| crystal | space group | functional | result |
|---|---|---|---|
| LaYGa2Al2 | P-3m1, trigonal | r²SCAN | electrons per atom (filled shells, La 5d) 2.1; band centre from the Fermi level (filled shells, La 5d) -1.61 eV; electrons per atom (filled shells, La 4f) 0.1; band centre from the Fermi level (filled shells, La 4f) -1.40 eV; electrons per atom (filled shells, Y 4d) 2.0; band centre from the Fermi level (filled shells, Y 4d) -1.79 eV |
| Li2ZnMn3O8 | P213 | r²SCAN+U | electrons per atom (filled shells, Zn 3d) 9.9; band centre from the valence band top (filled shells, Zn 3d) -4.39 eV; electrons per atom (filled shells, Mn 3d) 4.8; band centre from the valence band top (filled shells, Mn 3d) -3.77 eV; electrons per atom (filled shells, O 2p) 5.0; band centre from the valence band top (filled shells, O 2p) -2.77 eV |